Within PBEsol, Cd3Hg5S6Se2 [P3m1] is found to have an enthalpy of formation of -0.4 eV atom⁻¹.
Within PBEsol, tetragonal Ca4GeMg4Sn3 [I4mm] is found to have an enthalpy of formation of -0.6 eV atom⁻¹.
orthorhombic Ir2Nb3Zr3 [Pmm2] was studied in SevenNet-0 (machine-learned potential), where its enthalpy of formation equals -0.4 eV atom⁻¹.
tetragonal NNbTi [P4/nmm] was studied in AM05, where its enthalpy of formation equals -0.9 eV atom⁻¹.
Within r2SCAN, tetragonal As3CsMg4 [P4/mmm] is found to have an enthalpy of formation of -0.8 eV atom⁻¹.
cubic Ba3GeS5 [P-43m] was studied in MACE-MPA-0 (machine-learned potential), where its enthalpy of formation equals -1.5 eV atom⁻¹.
Cd2Nb2S7 [C2/m] was studied in r²SCAN+rVV10 (remark: doubtful: it includes the strain energy of another functional's geometry), where its enthalpy of formation equals -0.8 eV atom⁻¹.
Within HSE06, tetragonal GaGeIr2Sr2 [P4mm] is found to have an enthalpy of formation of -0.6 eV atom⁻¹.
trigonal Ag2GaInO4 [P-3m1] was studied in MS-B86bl, where its enthalpy of formation equals -1.0 eV atom⁻¹.
Within HSE06, orthorhombic AlCoCuNi [Pmmm] (remark: doubtful) is found to have an enthalpy of formation of -0.3 eV atom⁻¹.
Within r2SCAN, tetragonal Er2O2Sb [I4/mmm] is found to have an enthalpy of formation of -2.9 eV atom⁻¹.
Within PET-OMAD-S (machine-learned potential), tetragonal Bi2BrIZn4 [I-4] is found to have an enthalpy of formation of -0.1 eV atom⁻¹.